- Rh$_{4}$Ni (100) surface (I4/m), slab thickness = 8.8 Å: HSEsol electronic density of states near the Fermi level (within about 0.2 eV) 0.966 states/eV per atom
- Cr$_{2}$Hf$_{2}$C$_{3}$ (001) surface (C2/m), slab thickness = 4.8 Å: r²SCAN electronic density of states near the Fermi level (within about 0.2 eV) 0.504 states/eV per atom, spin polarisation near the Fermi level 33.40 %, largest local spin magnetic moment μ$_{spin}$ 2.501 μ_B